DFT results

With PBEsol ΔSCF on r2SCAN+rVV10 geometries, we obtain for a surface Rh atom (bonded to 9 Rh, and to N of the adsorbate; 0.1 Å above the adsorbate-free surface's top heavy atom; one of 2 alike) beside the adsorbed product of the step SiMe3* → SiMe2* + Me* (earlier: SiMe3(NMe2) dissociates at its bond to NMe2) on bare (111)-oriented rhodium surface (coverage 1.01 per nm²) (remark: its lab check passed, but had no case like this; the product may have lower forms) a Rh 3d5/2 BE (vs. EF, one-point calibration to experiment) of 307.11 eV and a Rh 3d5/2 binding energy shift relative to the substrate peak of -0.11 eV.